A surface Ru atom (bonded to H, O and 9 Ru; 1.1 Å below the adsorbate-free surface's top heavy atom; one of 4 alike) beside the adsorbed product of the step H2 → H* + H* (H2 dissociates at a bond to H) on (2×2)-O/Ru(0001) (0.25 ML, hcp hollow) (coverage 0.99 per nm²) was studied in r2SCAN+rVV10 (remark: the product may have lower forms), where its Ru–H bond length equals 1.89 angstrom, its Ru–O bond length equals 2.01 angstrom, its smallest bonded Ru–Ru distance equals 2.55 angstrom and its largest bond length d(Ru–Ru) equals 2.85 angstrom.

Within r2SCAN+rVV10, a surface Ru atom (bonded to H, 6 Al and 4 Ru, and to Si of the adsorbate; 0.1 Å above the adsorbate-free surface's top heavy atom; one of 4 alike) beside reacted Si2H6 (split into 2 × SiH (on Ru) and 4 × H (on Ru)) on clean RuAl(110) (coverage 1.00 per nm²) (remark: other products may be lower) is found to have a Ru–H bond length of 1.76 angstrom, a shortest Ru–Al bond length of 2.55 angstrom, a largest bonded Ru–Al distance of 2.66 angstrom, a smallest bonded Ru–Ru distance of 2.96 angstrom, a largest bond length d(Ru–Ru) of 3.04 angstrom and a length of the Ru-Si bond to the adsorbed species of 2.26 angstrom.